DFT results

[r2SCAN meta-GGA] Pd4Si3Ge (Pm) (remark: doubtful: it includes the strain energy of another functional's geometry): ΔE_f = -0.48 eV atom⁻¹
[DFT-LDA] Al5PAs3Sb (R3m): cell volume per atom = 23.2 Å^3/atom
[DFT (PBE)] (100) NbTiB2 surface (Pmn2_1), thickness t = 9.3 Å: surface energy σ = 3.25 J/m2
[DFT (PBE)] Al2Sc3N5 (Immm): incompressibility = 208 GPa
[PBE0@PBE] GaAlF6 (R-3), neutral F self-interstitial, supercell of 32 atoms (remark: doubtful): theoretical largest eigenvalue gap in the neighborhood of the Fermi level = 4.922 eV, total magnetization of the cell = 1 Bohr magnetons
[DFT (PBE)] Ni (nickel), (001) facet, thickness t = 15.6 Å (remark: doubtful: it includes the strain energy of another functional's geometry): surface energy σ = 2.22 J/m2; vs lab value: Ni (Fm-3m): mean surface energy 1.86 J/m²
[DFT-LDA] Ge2Sb2Te5 (GST) (Cm) (remark: doubtful: it includes the strain energy of another functional's geometry): ΔE_f = -0.01 eV atom⁻¹; vs lab value: Ge2Sb2Te5 (layered tetradymite-like, P-3m1): formation enthalpy -96.16 kJ/mol, or -0.1107 eV/atom (298 K, silver-saturated, extrapolated from 455-505 K, EMF of galvanic cells)
[DFT (PBEsol)] Rh2LaB2C (I4/mmm), La-site Lu, site fraction 1/5: unit-cell edge length a = 3.822 angstrom, cell parameter along the c axis = 10.27 angstrom, average of the 4 shortest interatomic distances from the doping site = 2.587 angstrom, relative change in volume per atom = -1.425 %
[optB86b-vdW] MoTaSe4 (P-6m2), Se-site Br (next to 3 Ta), site fraction 1/16: DOS within ~0.4 eV of E_F = 0.254 states/eV per atom
[DFT (PBEsol)] CdTe (cadmium telluride), (110) facet, thickness t = 9.3 Å: electron affinity (EA) = 3.83 eV; vs lab value: CdTe (F-43m): electron affinity 4.28 eV (p-type)
[DFT (PBE)] SnSi2Ge3 (P3m1), neutral Si monovacancy (site 2 of 2), supercell of 24 atoms: mean radial shift ⟨Δr⟩ of the defect's first neighbours (negative if inward) = -0.163 angstrom, largest host-atom relaxation distance = 0.374 angstrom
[PET-OMat-S (machine-learned potential)] HfVSe4 (P2/m) (remark: doubtful: it includes the strain energy of another functional's geometry): ΔE_f = -0.94 eV atom⁻¹
[DFT (PBEsol)] NbZr3C4 (R-3m): DOS within ~0.4 eV of E_F = 0.253 states/eV per atom
[DFT (PBEsol)] Cu2Th (P6/mmm): C33 = 121.4 GPa, C44 = 36.06 GPa, Poisson's ratio (Voigt–Reuss–Hill average) = 0.344
[DFT (PBE)] (11-20) PtSeTe surface (P3m1), thickness t = 3.9 Å: theoretical E_g (direct) = 0.875 eV
[DFT (PBE)] (010) HgCd5S6 surface (Cm), thickness t = 6.3 Å: surface energy σ = 0.37 J/m2
[DFT-LDA] AgLi5Cl6 (C2/m), neutral Li monovacancy (site 3 of 3), supercell of 24 atoms (remark: doubtful: the moment doesn't fit the electron count, so bands are partly filled on this k-mesh): total magnetization of the cell = 0.898 Bohr magnetons, maximum local spin moment = 0.188 Bohr magnetons
[r2SCAN meta-GGA] BaYbPBr (R3m), (11-20) surface, 4.4 Å film (remark: doubtful: it includes the strain energy of another functional's geometry): surface energy σ = 0.56 J/m2
[DFT (PBE)] Ir2RuTiO8 (Pmmm), neutral Ru antisite on the Ir site (site 2 of 2), supercell of 24 atoms: mean radial shift ⟨Δr⟩ of the defect's first neighbours (negative if inward) = -0.006 angstrom, largest host-atom relaxation distance = 0.022 angstrom
[DFT (PBE)] GeSb (germanium antimonide) (Fm-3m), (001) facet, thickness t = 5.7 Å: DOS within ~0.2 eV of E_F = 0.369 states/eV per atom
[MACE-MPA-0 (machine-learned potential)] GaB3Sb3P (R3m): modulus of rigidity (Hill average) = 35.79 GPa, aggregate Young's modulus Y (VRH) = 95.64 GPa, highest Γ-point phonon frequency of the simulation cell = 453.5 1/cm, enthalpy of mixing ΔH_mix from the P-43m end members GaB3P4 and GaB3Sb4 = 24.58 meV/atom, Poisson's ratio (Voigt–Reuss–Hill average) = 0.336, calculated Vickers hardness (empirical relation) = 5.405 GPa
[PBEsol+D3] BiSb3Te6 (Pm), sheet, 1 layer: VBM depth below vacuum = 5.09 eV
[r2SCAN meta-GGA] Nb2CS2 (R-3m), two-dimensional (2D) nanosheet, 3 monolayers: DOS within ~0.2 eV of E_F = 0.308 states/eV per atom
[SevenNet-l3i5 (machine-learned potential)] CoPt3Al6 (P3m1), neutral Al vacancy (site 1 of 6), 30-atom cell, from the pure elements: E_form = 2.08 eV